Computed values

crystal; symmetry; system; theory; IP [eV]
RbKC2; Pnma; (010) slab, 5.7 Å thick film; HISS; 4.48
YSc2N3; Cmcm; (100) slab, 17.1 Å thick film; PBEsol; 3.35